Computed values

DFT-PBE run on rhombohedral ordered Sn0.6Si0.4 (space group R-3m), neutral point defect Vac(Sn) (site 3 of 3), supercell of 30 atoms finished: DOS near EF (about ±0.4 eV) = 0.236 states/eV per atom
PW91 run on triclinic TaWCSi (space group P-1), neutral point defect W(Si), biaxially strained by +1.2% in the (001) plane (ordered-cell indices), supercell of 24 atoms finished: DOS near EF (about ±0.4 eV) = 0.436 states/eV per atom
MS2 run on Pt9AuHg2P2 (space group Cm), far pair finished: DOS near EF (about ±0.4 eV) = 0.354 states/eV per atom
PBE+D3(BJ) run on monoclinic Sn2Pb3Ge5 (space group C2) finished: DOS near EF (about ±0.4 eV) = 0.128 states/eV per atom
DFT-r2SCAN run on B2 TiOs (space group Pm-3m) finished: DOS near EF (about ±0.4 eV) = 0.184 states/eV per atom
WC run on hexagonal Ta2NbN3 (space group P-62c) finished: DOS near EF (about ±0.4 eV) = 0.114 states/eV per atom
r²SCAN+D3(BJ)-ATM run on trigonal TaMoS3Te (space group P3m1), vanadium incorporated on the tantalum sublattice, 1/4 substitution finished: DOS near EF (about ±0.4 eV) = 0.228 states/eV per atom, spin polarization ratio near the Fermi energy = -6.25 %, total spin moment per cell = 2.417 μB, maximum site-projected spin moment = 1.472 μB
DFT-r2SCAN run on Mo5Ge3 (space group I4/mcm), In substituting for Ge (next to 2 Ge and 8 Mo), 16.7% In finished: DOS near EF (about ±0.4 eV) = 0.561 states/eV per atom
DFT-r2SCAN run on cubic ThAl2 (space group Fd-3m), point defect Zn(Al), 1/16 substitution finished: DOS near EF (about ±0.4 eV) = 0.760 states/eV per atom
DFT-PBEsol run on triclinic Hf3Ta3BC5 (space group P1), point defect N(C) (site 1 of 5), 1/15 substitution finished: DOS near EF (about ±0.4 eV) = 0.270 states/eV per atom
DFT-PBE run on hcp Ru (space group P63/mmc), neutral Ru vacancy, 36-atom cell finished: DOS near EF (about ±0.4 eV) = 0.839 states/eV per atom
DFT-PBEsol run on orthorhombic MnFe2Pd4Ni5 (space group Pmm2) finished: DOS near EF (about ±0.4 eV) = 0.830 states/eV per atom, spin polarization ratio near the Fermi energy = -41.64 %, maximum site-projected spin moment = 3.436 μB
DFT-PBEsol run on tetragonal Pt2CuAl (space group P4/mmm), point defect Ag(Cu), 25% Ag doping finished: DOS near EF (about ±0.4 eV) = 0.219 states/eV per atom
DFT-PBE run on WRh3 (space group P63/mmc), neutral W vacancy, under +1% of biaxial strain in the (0001) plane, 24-atom cell finished: DOS near EF (about ±0.4 eV) = 0.892 states/eV per atom
DFT-PBE run on trigonal ordered Mg0.5Cd0.5 (space group P3m1), neutral point defect Vac(Cd) (site 3 of 3), supercell of 24 atoms finished: DOS near EF (about ±0.4 eV) = 0.403 states/eV per atom
AM05 run on rhombohedral Al4Zr2C5 (space group R-3m) finished: DOS near EF (about ±0.4 eV) = 0.176 states/eV per atom
DFT-PBEsol run on trigonal Si6Ge5Sn (space group P3m1) finished: DOS near EF (about ±0.4 eV) = 0.081 states/eV per atom
DFT-PBE run on Ti2HfCN2 (space group P3m1), P substituting for N (next to 3 Hf and 3 Ti), 25% P finished: DOS near EF (about ±0.4 eV) = 0.334 states/eV per atom
DFT-r2SCAN run on rhombohedral TiFeO3 (space group R32) finished: DOS near EF (about ±0.4 eV) = 0.353 states/eV per atom, spin polarization ratio near the Fermi energy = -98.31 %, maximum site-projected spin moment = 3.741 μB; vs measured: TiFeO3 (R-3): ordered moment 4 μB (for Fe, approximate, neutron diffraction)
DFT-PBEsol run on monoclinic Y5Ru2 (space group C2/c) finished: DOS near EF (about ±0.4 eV) = 0.805 states/eV per atom
DFT (LDA) run on hexagonal TaWS2Se2 (space group P-6m2), neutral point defect Vac(W), supercell of 24 atoms finished: DOS near EF (about ±0.4 eV) = 0.714 states/eV per atom
AM05 run on Sc4Ir7Si6 (space group Im-3m), neutral N interstitial, 34-atom cell finished: DOS near EF (about ±0.4 eV) = 0.398 states/eV per atom
DFT (LDA) run on rhombohedral Bi7Sb (space group R-3m), well-separated dopants (remark: doubtful) finished: DOS near EF (about ±0.4 eV) = 0.191 states/eV per atom
DFT-PBE run on hexagonal TaSnS2 (space group P6_3/mmc), point defect Se(S), 1/16 substitution (remark: doubtful) finished: DOS near EF (about ±0.4 eV) = 0.280 states/eV per atom
optB88-vdW run on orthorhombic NbTi3O8 (space group Cmmm), neutral point defect Vac(Ti) (site 2 of 2), supercell of 24 atoms finished: DOS near EF (about ±0.4 eV) = 0.353 states/eV per atom
DFT (LDA) run on orthorhombic ordered NiSn0.25Si0.75 (space group Pmm2) finished: DOS near EF (about ±0.4 eV) = 0.332 states/eV per atom
revPBE run on ScTaMo4 (space group F-43m), W substituting for Mo, 6.25% W finished: DOS near EF (about ±0.4 eV) = 0.566 states/eV per atom
DFT-r2SCAN run on orthorhombic ordered Hf0.25Zr0.75N (space group Cmmm), point defect P(N) (next to 2 Hf and 4 Zr), 6.25% P doping finished: DOS near EF (about ±0.4 eV) = 0.314 states/eV per atom
DFT-PBEsol run on TaSiAs (space group P4/nmm), Al substituting for Si, 1 in 8 finished: DOS near EF (about ±0.4 eV) = 0.241 states/eV per atom
DFT-PBEsol run on SrCaRu2O6 (space group Amm2) finished: DOS near EF (about ±0.4 eV) = 0.661 states/eV per atom
DFT-PBE run on trigonal Pt4Al2P3I3 (space group P3m1) finished: DOS near EF (about ±0.4 eV) = 0.356 states/eV per atom
DFT-PBE run on tetragonal LiFe2ZnAs2 (space group P4mm), point defect Cu(Li), 1/4 substitution finished: DOS near EF (about ±0.4 eV) = 0.620 states/eV per atom